Calculated properties

Calculations on LaHgSbS [R-3m] (-2.4% biaxial strain in the (0001) plane) with PBEsol yield an elastic strain energy of 12.99 meV atom⁻¹ and a ⟨σ∥⟩ (tension positive) of -3.112 GPa. With r2SCAN+D3(BJ), we obtain for HgGaBr4 [P-1] (+4.5% biaxial strain in the (001) plane) an elastic strain energy of 6.147 meV atom⁻¹ and a ⟨σ∥⟩ (tension positive) of 0.626 GPa. With OFR2, we obtain for Ga7P5Sb2 [R3m] (+1.5% biaxial strain in the (10-10) plane) an elastic strain energy of 4.576 meV atom⁻¹ and a ⟨σ∥⟩ (tension positive) of 2.386 GPa. With PET-MAD-S 1.6+D3(BJ) (machine-learned potential), we obtain for Ca5MgTe5S [Cm] (-1.5% biaxial strain in the (100) plane) an elastic strain energy of 3.444 meV atom⁻¹ and a ⟨σ∥⟩ (tension positive) of -1.264 GPa. With PBEsol, we obtain for InGa2AlAs4 [Pm] (+1.5% uniaxial strain along [100]) an elastic strain energy of 1.555 meV atom⁻¹ and an applied uniaxial stress (σ > 0 for tension) of 1.420 GPa. Calculations on FePt2Ni [P4/mmm] (+4.5% shear strain between [110] and [001]) with EAM (force field) yield an elastic strain energy of 7.030 meV atom⁻¹ and a σ_shear of 3.942 GPa. With GFN1-xTB (tight binding), we obtain for Pb3SnTe4 [C2/m] (+0.5% biaxial strain in the (001) plane) an elastic strain energy of 0.611 meV atom⁻¹ and a ⟨σ∥⟩ (tension positive) of 0.680 GPa. Calculations on Fe3Ni7 [C2/m] (+4.5% biaxial strain in the (001) plane, other dimensions held) with MEAM (force field) yield an elastic strain energy of 52.06 meV atom⁻¹ and a ⟨σ∥⟩ (tension positive) of 14.62 GPa. With PBEsol, we obtain for Hf2FeCo6 [C2/m] (+2% biaxial strain in the (010) plane) (remark: doubtful) an elastic strain energy of 9.529 meV atom⁻¹. With MACE-MPA-0 (machine-learned potential), we obtain for Ta11Cr [Cmmm] (+2.4% biaxial strain in the (001) plane) an elastic strain energy of 12.50 meV atom⁻¹ and a ⟨σ∥⟩ (tension positive) of 4.387 GPa. Calculations on SiP2O7 [P63/m] (+2% biaxial strain in the (0001) plane) with PBEsol yield an elastic strain energy of 3.353 meV atom⁻¹ and a ⟨σ∥⟩ (tension positive) of 2.745 GPa. With PBEsol, we obtain for CsAs4N3O6 [P6/mmm] (+3.6% shear strain between [1-100] and [11-20]) an elastic strain energy of 2.613 meV atom⁻¹ and a σ_shear of 1.319 GPa. Calculations on W5Ta [P4/mmm] (+1% biaxial strain in the (001) plane) with PET-OMAD-S (machine-learned potential) yield an elastic strain energy of 3.988 meV atom⁻¹ and a ⟨σ∥⟩ (tension positive) of 3.974 GPa. With PET-OMat-S (machine-learned potential), we obtain for Sn3Ge7Si2 [Cm] (+1% biaxial strain in the (010) plane) an elastic strain energy of 1.742 meV atom⁻¹ and a ⟨σ∥⟩ (tension positive) of 1.061 GPa. With r2SCAN, we obtain for TaAs2 [C2/m] (+1% biaxial strain in the (001) plane) an elastic strain energy of 3.335 meV atom⁻¹ and a ⟨σ∥⟩ (tension positive) of 2.953 GPa. Calculations on TiFe4Ir [F-43m] (-1.2% uniaxial strain along [001]) with PBEsol yield an elastic strain energy of 1.332 meV atom⁻¹ and an applied uniaxial stress (σ > 0 for tension) of -2.834 GPa.